{"compound": "bare (110) face of tungsten", "system": "tetrakis(dimethylamido)hafnium adsorbed on a full inhibitor layer of 1,2-ethanedithiol (bound by ethanedithiol → C2H5S2* + ½ H2; 3.4 per nm²), less one molecule per cell,, 1.48 nm² surface unit cell", "method": "r²SCAN+rVV10", "closest H···W contact, H of the molecule to W of the surface [Å]": 2.89, "precursor Hf height relative to the top of the undisturbed layer (highest heavy atom) [Å]": 2.5, "Q_Bader(adsorbate) [e]": -0.05}